DFT results

Within DFT-r2SCAN, Ta4GaSi in P4/mcc is found to have a unscreened plasma energy of free electrons of 3.42 eV, a least unscreened plasma energy over polarisations of 2.62 eV, a sunlight absorbed by an opaque piece of 45 %, a daylight through a 10 nm film of 19 % and a mean interband ε2 from 800 to 2500 nm of 28.
Within DFT-r2SCAN, monoclinic PdPtBi in C2/m, monoclinic is found to have a unscreened plasma energy of free electrons of 4.83 eV, a least unscreened plasma energy over polarisations of 3.97 eV, a lowest plasmon of 11.35 eV, a plasmonic quality −ε1/ε2 at 633 nm of 0.42, a sunlight absorbed by an opaque piece of 36 % and a daylight through a 10 nm film of 25 %.
orthorhombic Y$_2$IrPtAl$_4$ in Amm2, orthorhombic was studied in DFT-r2SCAN, where its unscreened plasma energy of free electrons equals 3.93 eV, its least unscreened plasma energy over polarisations equals 3.19 eV, its lowest plasmon equals 15.40 eV, its plasmonic quality −ε1/ε2 at 633 nm equals 0.10, its sunlight absorbed by an opaque piece equals 45 % and its daylight through a 10 nm film equals 27 %.
orthorhombic SrPtAl in Pnma, orthorhombic was studied in DFT-r2SCAN, where its unscreened plasma energy of free electrons equals 3.78 eV, its least unscreened plasma energy over polarisations equals 3.20 eV, its lowest plasmon equals 12.35 eV, its plasmonic quality −ε1/ε2 at 633 nm equals 0.25, its sunlight absorbed by an opaque piece equals 40 % and its daylight through a 10 nm film equals 32 %.
Within r2SCAN+rVV10, SrAgPb2Cl8 in P2/m is found to have a unscreened plasma energy of free electrons of 1.51 eV, a least unscreened plasma energy over polarisations of 0.16 eV, a lowest plasmon of 1.25 eV, an interband onset of 1.65 eV, a width of clear window above plasmon of 0.41 eV and a sunlight absorbed by an opaque piece of 84 %.
ZnGa7 in Fm-3m was studied in DFT-r2SCAN, where its unscreened plasma energy of free electrons equals 11.24 eV, its lowest plasmon equals 13.74 eV, its plasmonic quality −ε1/ε2 at 633 nm equals 3.6, its sunlight absorbed by an opaque piece equals 7 %, its daylight through a 10 nm film equals 8 % and its mean interband ε2 from 800 to 2500 nm equals 90.
rhombohedral YPt$_3$Ga$_3$ in R$\bar{3}$, rhombohedral was studied in DFT-r2SCAN, where its unscreened plasma energy of free electrons equals 2.95 eV, its least unscreened plasma energy over polarisations equals 2.78 eV, its lowest plasmon equals 13.66 eV, its sunlight absorbed by an opaque piece equals 47 %, its daylight through a 10 nm film equals 21 % and its width of hyperbolic range equals 0.00 eV.
NdRh2Si2 in I4/mmm was studied in DFT-r2SCAN, where its unscreened plasma energy of free electrons equals 4.26 eV, its least unscreened plasma energy over polarisations equals 3.67 eV, its lowest plasmon equals 2.60 eV, its width of clear window above plasmon equals 0.00 eV, its plasmonic quality −ε1/ε2 at 633 nm equals 0.15 and its sunlight absorbed by an opaque piece equals 43 %.
Within DFT-r2SCAN, orthorhombic Y$_2$Cu$_2$Sn in Immm, orthorhombic is found to have a unscreened plasma energy of free electrons of 3.65 eV, a least unscreened plasma energy over polarisations of 3.09 eV, a lowest plasmon of 13.13 eV, a plasmonic quality −ε1/ε2 at 633 nm of 0.40, a sunlight absorbed by an opaque piece of 44 % and a daylight through a 10 nm film of 35 %.
Ba5Pt5Zn2 in C2/m was studied in DFT-r2SCAN, where its unscreened plasma energy of free electrons equals 2.13 eV, its least unscreened plasma energy over polarisations equals 1.63 eV, its lowest plasmon equals 22.19 eV, its sunlight absorbed by an opaque piece equals 54 %, its daylight through a 10 nm film equals 37 % and its width of hyperbolic range equals 0.00 eV.
tetragonal Pd$_4$Au$_4$Bi in I4/mmm, tetragonal was studied in DFT-r2SCAN, where its unscreened plasma energy of free electrons equals 4.42 eV, its least unscreened plasma energy over polarisations equals 4.13 eV, its plasmonic quality −ε1/ε2 at 633 nm equals 0.46, its sunlight absorbed by an opaque piece equals 34 %, its daylight through a 10 nm film equals 26 % and its width of hyperbolic range equals 0.00 eV.
Within DFT-r2SCAN, rhombohedral Li$_8$InO$_6$ in R$\bar{3}$, rhombohedral is found to have a unscreened plasma energy of free electrons of 1.34 eV, a lowest plasmon of 1.48 eV, a width of clear window above plasmon of 1.05 eV, a sunlight absorbed by an opaque piece of 80 %, a daylight through a 10 nm film of 94 % and a width of hyperbolic range of 0.00 eV.
Within DFT-r2SCAN, monoclinic Ti$_8$CN$_2$ in C2/m, monoclinic is found to have a unscreened plasma energy of free electrons of 1.76 eV, a least unscreened plasma energy over polarisations of 1.62 eV, a lowest plasmon of 13.56 eV, a sunlight absorbed by an opaque piece of 46 %, a daylight through a 10 nm film of 24 % and a width of hyperbolic range of 0.00 eV.
hexagonal Hf$_6$BBi$_2$ in P$\bar{6}$2m, hexagonal was studied in DFT-r2SCAN, where its unscreened plasma energy of free electrons equals 2.09 eV, its least unscreened plasma energy over polarisations equals 1.08 eV, its lowest plasmon equals 17.66 eV, its sunlight absorbed by an opaque piece equals 47 %, its daylight through a 10 nm film equals 22 % and its width of hyperbolic range equals 0.03 eV.
Within DFT-r2SCAN, tetragonal TiMoSn$_4$ in I4/mcm, tetragonal is found to have a unscreened plasma energy of free electrons of 2.64 eV, a least unscreened plasma energy over polarisations of 2.48 eV, a lowest plasmon of 15.65 eV, a sunlight absorbed by an opaque piece of 46 %, a daylight through a 10 nm film of 23 % and a width of hyperbolic range of 0.00 eV.
tetragonal Co$_4$ZnGa$_5$ in P4/mmm, tetragonal was studied in DFT-r2SCAN, where its unscreened plasma energy of free electrons equals 3.86 eV, its least unscreened plasma energy over polarisations equals 2.21 eV, its lowest plasmon equals 17.42 eV, its sunlight absorbed by an opaque piece equals 42 %, its daylight through a 10 nm film equals 20 % and its width of hyperbolic range equals 0.00 eV.
rhombohedral Sc$_3$MgNi$_4$ in R$\bar{3}$m, rhombohedral was studied in DFT-r2SCAN, where its unscreened plasma energy of free electrons equals 5.58 eV, its least unscreened plasma energy over polarisations equals 5.51 eV, its lowest plasmon equals 13.36 eV, its plasmonic quality −ε1/ε2 at 633 nm equals 0.37, its sunlight absorbed by an opaque piece equals 38 % and its daylight through a 10 nm film equals 46 %.
Within DFT-r2SCAN, tetragonal YPd$_2$O$_4$ in I4$_1$/a, tetragonal is found to have a unscreened plasma energy of free electrons of 2.75 eV, a least unscreened plasma energy over polarisations of 0.31 eV, a sunlight absorbed by an opaque piece of 70 %, a daylight through a 10 nm film of 80 %, a width of hyperbolic range of 0.80 eV and a mean interband ε2 from 800 to 2500 nm of 3.2.
Sc4SnBiTe2 in P2/m was studied in r2SCAN+rVV10, where its unscreened plasma energy of free electrons equals 3.36 eV, its lowest plasmon equals 15.83 eV, its sunlight absorbed by an opaque piece equals 58 %, its daylight through a 10 nm film equals 35 %, its width of hyperbolic range equals 0.00 eV and its mean interband ε2 from 800 to 2500 nm equals 11.
Within DFT-r2SCAN, rhombohedral YSc$_2$Cu$_9$ in R$\bar{3}$m, rhombohedral is found to have a unscreened plasma energy of free electrons of 4.47 eV, a lowest plasmon of 12.50 eV, a plasmonic quality −ε1/ε2 at 633 nm of 0.80, a sunlight absorbed by an opaque piece of 31 %, a daylight through a 10 nm film of 36 % and a width of hyperbolic range of 0.00 eV.
Within DFT-r2SCAN, tetragonal Ba$_2$MgZn$_4$In$_3$ in P$\bar{4}$m2, tetragonal is found to have a unscreened plasma energy of free electrons of 4.50 eV, a least unscreened plasma energy over polarisations of 4.17 eV, a lowest plasmon of 10.45 eV, a plasmonic quality −ε1/ε2 at 633 nm of 0.10, a sunlight absorbed by an opaque piece of 39 % and a daylight through a 10 nm film of 25 %.
Within DFT-r2SCAN, tetragonal Ag$_4$SbSe$_5$ in I4/m, tetragonal is found to have a unscreened plasma energy of free electrons of 3.72 eV, a least unscreened plasma energy over polarisations of 3.09 eV, a lowest plasmon of 15.68 eV, a sunlight absorbed by an opaque piece of 47 %, a daylight through a 10 nm film of 46 % and a width of hyperbolic range of 0.00 eV.
monoclinic Sn$_6$PTe$_3$Se$_2$ in C2/m, monoclinic was studied in r2SCAN+rVV10, where its unscreened plasma energy of free electrons equals 3.93 eV, its least unscreened plasma energy over polarisations equals 3.72 eV, its lowest plasmon equals 15.29 eV, its plasmonic quality −ε1/ε2 at 633 nm equals 0.24, its sunlight absorbed by an opaque piece equals 36 % and its daylight through a 10 nm film equals 10 %.
orthorhombic La$_3$CuO in Pnma, orthorhombic was studied in DFT-r2SCAN, where its unscreened plasma energy of free electrons equals 2.07 eV, its least unscreened plasma energy over polarisations equals 1.89 eV, its lowest plasmon equals 7.73 eV, its plasmonic quality −ε1/ε2 at 633 nm equals 0.65, its sunlight absorbed by an opaque piece equals 39 % and its daylight through a 10 nm film equals 34 %.